First-principles data

missing O atom near the interface of amorphous Al2O3 with amorphous InGaZnO4 (at a depth of 2.0 Å in amorphous Al2O3 from interface 1) was studied in TASK (remark: one site in one model; a metastable level in HSE06; the same calculation in HSE06 missed its lab check), where its thermodynamic transition level ε(+1/0) relative to the valence band maximum of amorphous InGaZnO4 equals 1.55 eV.
N on O's site near the interface of amorphous SiO2 on amorphous InGaZnO4 (model 2) (6.4 Å into the amorphous InGaZnO4 from interface 1) was studied in TASK (remark: one site in one model; a metastable level in HSE06; the glass itself may hold the carrier; includes a wider rearrangement of the stack; an unsure charge correction; the same calculation in HSE06 missed its lab check), where its thermodynamic transition level ε(+3/+2) relative to the valence band maximum of amorphous InGaZnO4 equals 0.96 eV.